{"formula": "AsH3 adsorbed on α-cristobalite SiO2(101) with 2.4 OSiMe3 and 2.4 OH per nm²", "case": "coverage 0.61 per nm², intact", "xc": "HSE06-D3//r2SCAN+rVV10", "remark": "not checked against measurements; one of several forms of this termination", "adsorption energy (negative if bound) [eV]": -0.43}
{"formula": "adsorbed CH2F2 on hydroxylated alpha-Al2O3(0001), 15.3 bridging OH/nm²", "case": "molecular adsorption, coverage 0.73 nm⁻²", "xc": "r2SCAN+rVV10", "remark": "not checked against measurements", "adsorption energy (negative if bound) [eV]": -0.38}
{"formula": "SiCl4 on anatase TiO2(101) after fluorination to 5.2 terminal and 5.2 bridging F per nm²", "case": "molecular adsorption, coverage 0.86 nm⁻²", "xc": "ωB97M-V//r2SCAN+rVV10", "remark": "not checked against measurements", "adsorption energy (negative if bound) [eV]": -0.37}
{"formula": "GeH4 on NH-terminated TiN(111), with 1 ML NH in the next-layer N sites", "case": "molecular adsorption, coverage 1.08 nm⁻²", "xc": "rev-vdW-DF2", "remark": "not checked against measurements; an idealized termination", "adsorption energy (negative if bound) [eV]": -0.20}
{"formula": "NF3 adsorbed on hydroxylated monoclinic HfO2(-111) with 2.3 × 10¹⁴ terminal and 2.3 × 10¹⁴ bridging OH per cm²", "case": "molecular adsorption, coverage 0.76 nm⁻²", "xc": "ωB97M-V//r2SCAN+rVV10", "remark": "not checked against measurements; at best metastable, as a reacted form is lower in r2SCAN+rVV10", "adsorption energy (negative if bound) [eV]": -0.49}
{"formula": "aniline adsorbed on hydroxylated bixbyite Y2O3(111), with 3.1 bridging OH per nm²", "case": "molecular adsorption, coverage 0.52 nm⁻²", "xc": "HSE06-D3//r2SCAN+rVV10", "remark": "not checked against measurements; a bond of the surface opens", "adsorption energy (negative if bound) [eV]": -1.67}
{"formula": "Hf(NMe2)4 adsorbed on Mo(110), with half a layer of O in threefold hollows (2×1)", "case": "coverage 0.89 per nm², intact", "xc": "r2SCAN+rVV10", "remark": "not checked against measurements; partly dissociated, with a bond stretched by over 18%; at best metastable, as a reacted form is lower in r2SCAN+rVV10", "adsorption energy (negative if bound) [eV]": -3.36}
{"formula": "MeOH adsorbed on hydroxylated monoclinic ZrO2(-111), with 4.5 bridging OH per nm²", "case": "molecular adsorption, coverage 0.75 nm⁻²", "xc": "ωB97M-V//r2SCAN+rVV10", "remark": "not checked against measurements; a bond of the surface opens", "adsorption energy (negative if bound) [eV]": -1.31}
{"formula": "CH2F2/H(1 ML, fcc)/Ru(0001)", "case": "molecular adsorption, coverage 0.99 nm⁻²", "xc": "vdW-DF2", "remark": "not checked against measurements", "adsorption energy (negative if bound) [eV]": -0.20}
{"formula": "CoCp2 adsorbed on bare Pt(111)", "case": "molecular adsorption, coverage 0.94 nm⁻²", "xc": "rev-vdW-DF2", "remark": "the same calculation in r2SCAN+rVV10 missed its lab check; at best metastable, as a reacted form is lower in r2SCAN+rVV10", "adsorption energy (negative if bound) [eV]": -2.03}
{"formula": "NH3 adsorbed on bare Si0.5Ge0.5(100), with buckled dimers (p(2×2))", "case": "coverage 0.82 per nm², intact", "xc": "RPA+rSE@PBEsol//r2SCAN+rVV10", "remark": "this method missed its lab check; one random arrangement of the alloy", "adsorption energy (negative if bound) [eV]": -1.51}
{"formula": "Al(C2H5)I2(ads) on Al-terminated CuAl2(001), θ phase", "xc": "optB88-vdW//rev-vdW-DF2", "remark": "the same calculation in rev-vdW-DF2 missed its lab check", "adsorption energy (negative if bound) [eV]": -2.10, "formation energy (against Al(s), CH4(g), HI(g) and H2(g)) [eV]": -2.86}
{"formula": "NH2 adsorbed on bare Cu(100)", "case": "coverage 0.99 per nm², intact", "xc": "r2SCAN+rVV10", "remark": "this method missed its lab check", "adsorption energy (negative if bound) [eV]": -2.87}
{"formula": "SiHF3 adsorbed on Si-terminated IrSi(011) (axes b < a < c)", "xc": "rev-vdW-DF2", "remark": "this method missed its lab check", "adsorption energy (negative if bound) [eV]": -0.24, "formation energy (against HF(g), SiH4(g) and H2(g)) [eV]": -4.16}
{"formula": "ZrCl4 adsorbed on bare Rh(111)", "case": "coverage 1.01 per nm², intact", "xc": "r2SCAN+rVV10", "remark": "this method missed its lab check", "adsorption energy (negative if bound) [eV]": -2.87}
{"formula": "CoCp(CO)2 adsorbed on 4H-SiC(0001), with one OH on each top Si atom", "case": "molecular adsorption, coverage 1.02 nm⁻²", "xc": "r2SCAN+rVV10", "remark": "not checked against measurements; an idealized termination", "adsorption energy (negative if bound) [eV]": -0.59}